TiCr2B4 [Immm]
functional: r2SCAN
g(EF): 0.50 per eV per atom

Cs3CeU2Te6 [C2/m]
functional: r2SCAN+rVV10
energy above the ground-state hull: 0.0 meV atom⁻¹
energy of cohesion: 4.21 eV atom⁻¹
D_calc: 5.91 g/cm^3
DFT+SOC formation energy: -1.374 eV atom⁻¹

SnGe2F6 [C2/c]
functional: r2SCAN+rVV10
effective mass of electrons: 1.10 m_0

Ba3Cu2Ga9 [Immm]
functional: r2SCAN
enthalpy of formation: -0.36 eV atom⁻¹

BaCeAcN3 [P2_1/m]
functional: r2SCAN
enthalpy of formation: -1.26 eV atom⁻¹

Bi9Si6O26 [P1]
functional: r2SCAN shifted to the HSE06 gap
n(0): 2.06
high-frequency relative permittivity: 4.26
real refractive index (589 nm): 2.25
long-wavelength Δn: 0.148
birefringence at a wavelength of 589 nm: 0.357
photon energy at which the direct absorption coefficient reaches 1 μm⁻¹: 2.04 eV

SnN2Se2 [C2/m]
functional: r2SCAN+rVV10
Vzz at the Sn nucleus: -0.26 ×10²¹ V/m²
ηQ(Sn): 0.11
Vzz at the N nucleus: -11.4 ×10²¹ V/m²
ηQ(N): 0.01
absolute value of eQV_zz/h at the nitrogen nucleus: 5.65 MHz
highest N NQR frequency: 4.25 MHz

RuZn5 [Immm]
functional: r2SCAN
bare intraband plasma frequency ħω_p: 4.33 eV
minimum unscreened ħω_p over polarizations: 2.84 eV
lowest plasmon energy: 14.09 eV
total solar absorptance of an opaque surface: 51 %
visible light transmission (VLT) through a 10 nm film: 31 %
width of the photon-energy range with hyperbolic dispersion: 0.00 eV

SrCu4Au8 [I4/mmm]
functional: r2SCAN
⟨ε2^inter⟩ (800–2500 nm): 56

Mg3Pd4Ga2 [P-3m1]
functional: r2SCAN
width of the photon-energy range with hyperbolic dispersion: 0.00 eV
⟨ε2^inter⟩ (800–2500 nm): 21

K3Nb8O21 [P6_3/mcm]
functional: r2SCAN
lightness (L*): 45
CIELAB a*: 1
colour coordinate b*: -6
C*ab: 6

C12H12N2O2S2 [P-1]
functional: r2SCAN+rVV10
effective mass of electrons: 28.00 m_0

C6H8Cl2CuN2 [C2/m]
functional: r2SCAN+rVV10
mean Bader basin volume V_Bader of N: 12.0 Å^3
mean Bader basin volume V_Bader of H: 5.6 Å^3
mean Bader basin volume V_Bader of Cu: 10.8 Å^3
mean Bader basin volume V_Bader of C: 9.0 Å^3
mean Bader basin volume V_Bader of Cl: 29.8 Å^3

Ag3SiP7 [P2_1/m]
functional: r2SCAN shifted to the HSE06 gap
calculated offset of the absorption onset above the band gap: 0.46 eV
photon energy at which the direct absorption coefficient reaches 10 μm⁻¹: 1.93 eV
direct-transition absorption coefficient α(589 nm): 15 per μm
photovoltaic efficiency limit of a 0.5 μm film from direct optical transitions: 22.2 %

CaFeBN [P4/nmm]
functional: r2SCAN
bare intraband plasma frequency ħω_p: 2.65 eV
minimum unscreened ħω_p over polarizations: 2.16 eV
lowest plasmon energy: 13.61 eV
total solar absorptance of an opaque surface: 58 %
visible light transmission (VLT) through a 10 nm film: 46 %
width of the photon-energy range with hyperbolic dispersion: 0.00 eV

Ni5Pd3 [P4/mmm]
functional: r2SCAN
lightness (L*): 86
CIELAB a*: 1
colour coordinate b*: 2
C*ab: 2

Ti5Rh6In [P2/m]
functional: r2SCAN
magnetic moment: 0.00 μ_B/atom

RbWO2F3 [Imma]
functional: r2SCAN
minimum tungsten–oxygen bond distance d_min: 1.72 Å
minimum tungsten–fluorine bond distance d_min: 1.91 Å
minimum rubidium–oxygen bond distance d_min: 2.84 Å

ZrCoNi2 [P4/mmm]
functional: r2SCAN
lightness (L*): 85
CIELAB a*: -4
colour coordinate b*: 4
C*ab: 6

BaAg2Ga [P63/mmc]
functional: r2SCAN
imaginary part of the interband dielectric function at 3 eV: 4.3
imaginary part of the interband dielectric function at 5 eV: 4.1

V4ReRu [P4/mmm]
functional: r2SCAN
imaginary part of the interband dielectric function at 3 eV: 30
imaginary part of the interband dielectric function at 5 eV: 13

PuS [R-3m]
functional: HSE06
calculated band gap: 0.00 eV
measured: PuS (Fm-3m): band gap = 0.24 eV

Mg4Pd3Au2 [C2/m]
functional: r2SCAN
enthalpy of formation: -0.60 eV atom⁻¹

LiCaBiCl6 [P-31c]
functional: r2SCAN+rVV10
effective mass of electrons: 2.30 m_0